Calculations on an In atom (bonded to 5 O; 3.30 Å from the defect) at an O vacancy holding two H (charge 0; as two H on metals; the missing O was bonded to 2 In, 1 Ga and 1 Zn; nearest metals Zn at 2.0 Å, Ga at 2.4 Å, In at 2.5 Å, In at 2.5 Å and Ga at 3.3 Å) in amorphous InGaZnO4 of low density (4.75 g/cm³) with LAK on r2SCAN geometries (remark: such values missed their lab check, which had only other elements; a learned potential made the glass) yield a ¹¹⁵In quadrupolar coupling constant C_Q of 200 MHz.